Computed values

Formula & Symmetry & System & Functional & Lowest zone-centre optic mode frequency (negative when imaginary) [1/cm] \\
\hline
Sn$_{2}$HfTe$_{6}$ & C2/m, no. 12 & fixed Sn$_{2}$TiTe$_{6}$ cell & rVV10 & 22.65 \\